Calculated properties

Compound; Case; Theory; Remark; Al–H bond length in charge state +2 [angstrom]; Harmonic Al-H stretch wavenumber, charge state +2 [1/cm]; Anharmonic ν̃(Al–H) stretch, charge state +2 [1/cm]; Harmonic Al–deuterium stretch wavenumber, q = +2 [1/cm]; Anharmonic Al-D stretch wavenumber at charge state +2 [1/cm]
O vacancy with added 2 H near the interface of amorphous Al2O3 on β-Ga2O3(-201); 1.1 Å into the amorphous Al2O3 from interface 1; r²SCAN; "one site in one model; this method missed its lab check"; 1.690; 1474; 1425; 1061; 1035